{"formula": "wurtzite zinc telluride", "sg": "P6₃mc", "xc": "LDA", "lowest Γ-point phonon frequency excluding acoustic modes (imaginary reported as negative) [cm⁻¹]": 33.40}
{"formula": "carbon tetrafluoride phase II", "case": "at 2 gigapascals", "xc": "PBEsol+D3(BJ)", "conduction-band effective mass [m₀]": 0.95}